First-principles data

Within rev-vdW-DF2, the reaction Si2H6* + Cl* → SiH3SiH2* + HCl* on Mo/Si-terminated tetragonal MoSi2(110) (remark: not checked against measurements; an adsorbate has partly split) is found to have a reaction energy (each species adsorbed separately) of 0.87 eV.

Within rev-vdW-DF2, OH adsorbed on Si-terminated C49-TiSi2(021) (axes a < c < b) (remark: this method missed its lab check) is found to have a formation energy (against H2O(g) and H2(g)) of -1.34 eV.

Within HSE06 ΔSCF on r2SCAN+rVV10 geometries, a surface Hf atom (bonded to 6 O and 2 H, and to B of the adsorbate; 1.3 Å below the adsorbate-free surface's top heavy atom) beside reacted B2H6 (rearranged) on clean monoclinic HfO₂(1̄11) slab (surface concentration Γ = 0.76 nm⁻²) (remark: its lab check passed, but had no case like this; other products may be lower; less sure for a transition metal in a compound) is found to have a core-level Hf 4f7/2 binding-energy shift (relative to the substrate's own line) of 0.12 eV.

Within DD-PBE0 on HSE06 geometries, a N atom occupying an O lattice site complexed with F at an interstitial site in bixbyite indium oxide (Ia3̄) (charge -1, spin 1/2, about C1 symmetry, nucleus: In with 5 O at 2.11 to 2.24 Å and 1 N at 2.19 Å, 2.19 Å from the atom with the most spin) (remark: a lower, rearranged state exists) is found to have a quadrupole coupling eQVzz/h of ¹¹⁵In of 208 MHz and a net spin on the atom (in its Voronoi cell) of -0.003 electrons.

the surface dissociation step AlHI* + * → AlI* + H* on Al/Rh-terminated RhAl(110) was studied in optB88-vdW//rev-vdW-DF2 (remark: the same calculation in rev-vdW-DF2 missed its lab check; a bond is so stretched that an adsorbate may be little more than its pieces), where its activation barrier from the adsorbed reactant equals 0.02 eV.

a free pair of neutral cadmium and lanthanum atoms (state: lowest found, energy reference: free atoms) was studied in scalar-relativistic PBE0 (remark: not checked against measurements), where its interaction energy (1.4 Å apart) equals 55.17 eV, its interaction energy (1.5 Å apart) equals 38.39 eV, its interaction energy (1.6 Å apart) equals 26.87 eV, its interaction energy (1.8 Å apart) equals 13.42 eV, its interaction energy (2 Å apart) equals 6.676 eV and its interaction energy (2.2 Å apart) equals 3.112 eV.

The reaction Sn* + TiF4(g) → [1 Ti in Sn's place]* + SnF4(g) at a top Sn atom (originally bonded to 5 O) on bare rutile SnO2(110) (1.29 nm² cell) was studied in HSE06-D3(BJ)//r2SCAN+rVV10 (remark: not checked against measurements; sensitive to the slab's thickness), where its reaction energy of the conversion equals 1.70 eV.

Within optB88-vdW//r2SCAN+rVV10, tetrakis(dimethylamido)hafnium adsorbed on a full inhibitor layer of aniline (bound by aniline + OH* → C6H6N* + H2O; 3.6 per nm²) on native cobalt oxide, modelled as wurtzite CoO(0001) with 5.7 bridging OH/nm² (surface cell area 1.40 nm²) (remark: not checked against measurements; this method nearly closes the oxide's gap) is found to have a molecular adsorption energy (negative if bound) of -1.03 eV.